First-principles data

* Cl_O in a-InGaZnO4 (cooling rate 270 K/ps), at an O site originally bonded to Ga at 1.84 Å, Zn at 2.05 Å, In at 2.14 Å, Zn at 2.18 Å: DD-PBE0 (remark: a learned potential made the glass; not checked against measurements; one site in one model; includes a lasting rearrangement of the glass) ΔE_rxn of O vacancy filling (½Cl2 reference, charge 0 → +1, E_F = E_C, negative when favored) -1.47 eV, ΔE_rxn of O vacancy filling (½Cl2 reference, charge +2 → +1, E_F = E_C, negative when favored) -3.44 eV
* C in fcc Ir (at the Σ3 (112)[1-10] STGB), interstitial, 5.52 solute atoms per nm²: r2SCAN (remark: the solute changed the boundary's structure) minimum C-Ir internuclear distance 1.97 Å, net atomic charge of the C solute from Bader analysis -0.48 e, extra boundary-normal displacement of the grains compared with the clean boundary (positive = expansion) 0.31 Å